Ca4Bi2O [I4/mmm] | HSE12 | theoretical smallest direct gap 2.046 eV
HfS2, two-dimensional crystal | PBEsol | theoretical smallest direct gap 2.081 eV
FeC4O4 [Ibam] | rev-vdW-DF2 | theoretical smallest direct gap 2.037 eV
Pb2Mg2SSe3 [P3m1] | QSGW | theoretical smallest direct gap 2.810 eV